{"formula": "Rb₆InP₃S₁₄", "sg": "C2/c, #15", "xc": "r2SCAN+rVV10", "conduction-band effective mass [mₑ]": 6.80}